DFT results

| Compound | Symmetry | Case | Functional | Remark | Result |
|---|---|---|---|---|---|
| CH3CC adsorbed on Ru/Si-terminated CsCl-type RuSi(110) | - | - | optB88-vdW//rev-vdW-DF2 | the same calculation in rev-vdW-DF2 missed its lab check | E_form using CH4 gas and H2 gas as references 3.59 eV |
| gaseous AsH2(NHMe) | - | name: (methylamino)arsine | binary-encounter-Bethe (BEB) theory on Hartree-Fock orbitals with an ωB97M-V threshold | not checked against measurements | total electron ionization cross section at 70 eV 9.91 Å²; total electron ionization cross section at 100 eV 9.45 Å²; total electron ionization cross section at 200 eV 7.28 Å²; total electron ionization cross section at 500 eV 4.17 Å²; total electron ionization cross section at 1000 eV 2.50 Å² |
| amorphous SiO2 with 4.1 OH per nm² | - | surface O atom (bonded to Si, and to C of the adsorbate; 2.2 Å below the adsorbate-free surface's top heavy atom) beside reacted MeCHO (inserted into a surface Si-O bond), coverage 0.69 per nm² | r²SCAN ΔSCF on r²SCAN+rVV10 geometries | its lab check passed, but had no case like this; one small patch, and a learned potential made the glass; the surface is metastable, as it has a lower form; other products may be lower | O 1s XPS peak position on a binding-energy scale zeroed at the adsorbate-free surface's vacuum level and calibrated with one measured line 538.16 eV; O 1s CLS relative to the substrate component -0.04 eV; initial-state O 1s chemical shift referenced to the substrate signal 0.04 eV; O 1s XPS shift due to final-state effects, measured from the substrate's own peak -0.08 eV |
| gaseous ZrMeCl | - | name: chloro(methyl)zirconium | B2GP-PLYP-D3(BJ)//ωB97X-D3(BJ) | not checked against measurements; a ground state's spin is unsure | adiabatic ionization energy 6.62 eV |
| amorphous 10:1:1 indium-gallium-zinc oxide | - | O atom (bonded to 3 In at 2.10 to 2.15 Å) (the lower in coupling of 2 such), defect-free quenched configuration #2 | r²SCAN with semicore states | such values missed their lab check; a learned potential made the glass | ¹⁷O NMR quadrupolar coupling parameter C_Q 2.11 MHz |
| pristine (001) facet of monoclinic-phase HfO2 | - | ordered monolayer of the phosphonic acid C2H7O3P (R-PO(OH)2 → RPO3H* + H*, R = ethyl, H* on a surface anion), grafting density 2.53 molecules/nm², 2 per simulation cell | rev-vdW-DF2 | protons moved, so the layer isn't quite the equation's product; includes a rearrangement of the surface | mean number of adsorbate–substrate bonds 4 per molecule; average O(molecule)–Hf(surface) bond distance 2.25 Å |
| amorphous Si3N4, surface groups: 4.3 NH2/nm² + 4.3 NH/nm² | - | reaction N-H* + PH2(tBu) → N-PH(tBu)* + H2 (PH2(tBu) = (tert-butyl)phosphine), 1.16 nm² periodic slab model | ωB97M-V//r²SCAN+rVV10 | not checked against measurements; its edge-sharing tetrahedra may be unusually reactive; one patch of a glass that a learned potential made; the slab has a lower form | ΔE_rxn (separated reactants → adsorbed products) -0.19 eV; net reaction energy with reactants and products at infinite separation -0.09 eV; ΔE_des (gaseous product) 0.10 eV |
| dissociation of SiClOC(CH3)(CHC(CH3)(O))* into SiOC(CH3)(CHC(CH3)(O))* and Cl* on Si-terminated PtSi(011) (lattice parameters b < a < c) | - | - | RPBE//rev-vdW-DF2 | - | E_a from the adsorbed reactant 0.54 eV |
| gaseous GeF4(thf)⁺ | - | doublet, in loosely held pieces, cation of: tetrafluoro(tetrahydrofuran)germanium | ωB97X-D3(BJ) | - | zero-point energy 3.408 eV |
| gaseous RhClBr2⁻ | - | anion of: dibromochlororhodium | ωB97M-V//ωB97X-D3(BJ) | a ground state's spin is unsure | GS spin multiplicity 4 |
| gaseous GeMe3(tBu) | - | name: (tert-butyl)trimethylgermane | binary-encounter-Bethe (BEB) theory on Hartree-Fock orbitals with an ωB97M-V threshold | not checked against measurements | total electron ionization cross section at 10 eV 0.181 Å²; total electron ionization cross section at 12 eV 0.757 Å²; total electron ionization cross section at 15 eV 2.49 Å²; total electron ionization cross section at 20 eV 7.78 Å²; total electron ionization cross section at 30 eV 15.5 Å²; total electron ionization cross section at 50 eV 21.7 Å² |
| Zr adatom on suspended single-layer 1H-MoS2 with a single Nb_Mo substitution | - | where the atom settles on the sheet | r²SCAN+rVV10 | - | net atomic charge of Zr from Bader analysis 1.17 e; Hirshfeld spin population of Zr, N↑ − N↓ 1.94 μB; M_tot 3 μB; nearest-neighbor Zr–S distance 2.53 Å; nearest-neighbor Zr–Nb distance 3.27 Å |
| amorphous In-Ga-Zn oxide (In:Ga:Zn = 4:2:3) | - | O atom (bonded to 3 In and 1 Zn at 2.16 to 2.32 Å), defect-free, quenched sample 5 | DFT (r2SCAN) | such values missed their lab check; a learned potential made the glass | ¹⁷O NMR quadrupolar coupling parameter C_Q 3.71 MHz; EFG asymmetry parameter η 0.67 |
| WHCl5 adsorbed on the W(110) surface | - | - | r²SCAN+rVV10//rev-vdW-DF2 | the same calculation in rev-vdW-DF2 missed its lab check; a pose with a barely broken bond is lower; some starts fell apart, so it may be short-lived | formation energy referenced to solid W and gas-phase HCl and H2 -6.52 eV |
| aqueous Si-N scission with F⁻ as the etching species (Si(CH2SiH3)(OH)2-NHSiH3 cluster for SiCN) | - | plus 3 explicit H2O, etchant conc. 1 M, proceeding associatively | ωB97M-V/C-PCM//B3LYP-D4 | this method missed its lab check; the change with temperature is unreliable; ωB97M-V's Si-N barriers are far below those from measured etch rates | log10 of the reaction rate per bond in 1/s from the Eyring equation at 80 °C with 1 M etchant -0.3 |
| bare TiN(100) | - | C atom (in C6H18N3Sn; bonded to 3 H and N; one of 6 alike) of reacted Sn(NMe2)4 (split into C6H18N3Sn (on Ti) and C2H6N (on Ti)), coverage 0.86 per nm² | PBEsol ΔSCF on r²SCAN+rVV10 geometries | not checked against measurements; other products may be lower; the hole is probably overscreened in this small cell | work-function-corrected C 1s binding energy shift (adsorbate-free surface Φ added) from C bonded to 3 H and N in tetrakis(dimethylamido)tin(IV) vapour -2.02 eV |
| gas-phase ion-pair formation e⁻ + SnCl3(acac) → SnCl3⁻ + acac⁺ (rearranged) + e⁻ | - | acac: acetylacetonato | B2GP-PLYP-D3(BJ)//ωB97X-D3(BJ) | not checked against measurements | thermodynamic threshold energy at 0 K 7.40 eV |
| the first intermediate in the aqueous cleavage of the Si-N bond of SiF3-NHSiH3 (a cluster model of silicon nitride) by water (helped by H2PO4⁻) | - | 3 further explicit waters, etchant at 1 mol/L, associative path; at this point: adduct | B3LYP-D4/C-PCM | - | d(Si–N) for the bond to the leaving group 1.731 Å; Si–O distance to the incoming group 1.688 Å; angle between the newly formed bond and the leaving-group bond 121 deg |
| C2H5* → CH3* + CH2* on the Si-terminated ZrSi2(021) surface (c < a < b) | - | - | RPBE//rev-vdW-DF2 | not checked against measurements | energy of reaction with all species adsorbed separately -0.01 eV |
| surface step cyclo[CH(SiCl)CHCHCHCH]* → (Cp)* + SiCl* on the Si-terminated C54-TiSi2(111) surface | - | - | r²SCAN+rVV10//rev-vdW-DF2 | the same calculation in rev-vdW-DF2 missed its lab check | E_a from the adsorbed reactant 0.83 eV |
| one Cu dopant at a first-layer Mo lattice site of the Mo(111) slab | - | - | RPBE on rescaled rev-vdW-DF2 geometries | the same calculation in rev-vdW-DF2 missed its lab check on pure metals; reference state: run without spin, though it may be magnetic | energy of segregation from the corresponding site 5.2 Å deep to this site (negative if favorable) -1.60 eV |
| 3C-SiC | F-43m | Al on Si's site next to B on Si's site, 3C polytype, charge 0, Cs symmetry, local vibrational mode: the only one, mostly of atoms other than the defect's B, in a phonon gap | DFT (r2SCAN) | its lab check passed, but had no case like this | wave number within the harmonic approximation 701 cm^-1; harmonic wavenumber ν̃ after ¹¹B → ¹⁰B isotope substitution of the defect boron atom 703 cm^-1 |
| gaseous GeHCl2 | - | name: dichlorogermyl radical | binary-encounter-Bethe (BEB) theory on Hartree-Fock orbitals with an ωB97M-V threshold | - | peak total electron-impact ionisation cross-section 9.77 Å² |
| single Ru vacancy at the mixed Al/Ru-terminated Ru2Al3(110) surface (Os2Al3 type) | - | ideal bulk termination | DFT (r2SCAN) | this method missed its lab check on pure metals' adatoms; uses lower magnetic states in which it wasn't relaxed; this ideal face wouldn't be stable in equilibrium | migration barrier parallel to [-110] 1.88 eV; total activation energy of diffusion (E_form + E_mig) in the [-110] direction, stoichiometric crystal at 300 °C 2.35 eV |